Compound, Space group, Theory, Density of states within about 0.4 eV of the Fermi level [states/eV per atom], Spin polarisation near the Fermi level [%], Shear modulus (Hill average) [GPa], Young's modulus (Hill average) [GPa], Elastic constant C11 [GPa], Elastic constant C12 [GPa]
Mn3Pt12Cu, P4/mmm, r²SCAN, 0.730, 4.70, 89.14, 237.0, 315.9, 188.3